Simulation summary

1. gamma-Ni2SiO4, substitutional Li on the Ni site (Li_Ni), site fraction 1/8: r²SCAN+rVV10 calculated maximum gap around the Fermi energy 1.794 eV, calculated ε(lowest unoccupied) − ε(highest occupied) 0.000 eV
2. InGa2As3 (Pmm2, no. 25), substitutional Al on the Ga site (Al_Ga) (site 1 of 3), site fraction 1/8: HSE06 calculated maximum gap around the Fermi energy 0.934 eV, calculated ε(lowest unoccupied) − ε(highest occupied) 0.934 eV
3. Al2S3 (R-3, no. 148): DD-r²SCANH calculated maximum gap around the Fermi energy 3.720 eV, calculated ε(lowest unoccupied) − ε(highest occupied) 3.720 eV; vs experiment: Al2S3 (wurtzite): band gap = 4.1 eV (298 K)
4. titanite-type CaGe2O5 (C2/c), Mg substituting for Ge (4-fold site), 12.5% Mg: HSEsol (remark: doubtful) calculated maximum gap around the Fermi energy 2.267 eV